First-principles data

r2SCAN+D3(BJ) gives Pt$_{3}$Ta$_{2}$S$_{4}$Se$_{6}$ in #156 a D(E) averaged from about 0.4 eV below to about 0.4 eV above E$_{F}$ of 0.303 states/eV per atom. r2SCAN-L predicts that SiPtGe in Pnma (on the lattice of SiCoGe) has a D(E) averaged from about 0.4 eV below to about 0.4 eV above E$_{F}$ of 0.211 states/eV per atom. r2SCAN predicts that BiIn$_{5}$Au$_{6}$ in #155 (+1.5% strain applied along the [1$\bar{1}$00] axis) has a D(E) averaged from about 0.4 eV below to about 0.4 eV above E$_{F}$ of 0.349 states/eV per atom, a strain-induced change in total energy of 0.463 meV/atom and a σ (uniaxial, tension positive) of 0.528 GPa. PBEsol gives MoRe$_{3}$O$_{12}$ in #47 a D(E) averaged from about 0.4 eV below to about 0.4 eV above E$_{F}$ of 0.193 states/eV per atom. LDA gives Au9InSn2 in P-6m2 a D(E) averaged from about 0.4 eV below to about 0.4 eV above E$_{F}$ of 0.336 states/eV per atom. PBEsol predicts that Cd$_{2}$Zr in #141 has a D(E) averaged from about 0.4 eV below to about 0.4 eV above E$_{F}$ of 0.872 states/eV per atom. PBEsol gives Y$_{6}$AsBi$_{3}$Sb$_{2}$ in #5 (-1.5% strain applied along the [100] axis) a D(E) averaged from about 0.4 eV below to about 0.4 eV above E$_{F}$ of 0.182 states/eV per atom, a strain-induced change in total energy of 1.430 meV/atom and a σ (uniaxial, tension positive) of -1.040 GPa. r2SCAN+D3(BJ) predicts that Pt$_{3}$TaSe$_{8}$ in #12 (+0.8% strain applied along the [001] axis) has a D(E) averaged from about 0.4 eV below to about 0.4 eV above E$_{F}$ of 0.267 states/eV per atom, a strain-induced change in total energy of 0.485 meV/atom and a σ (uniaxial, tension positive) of 0.814 GPa.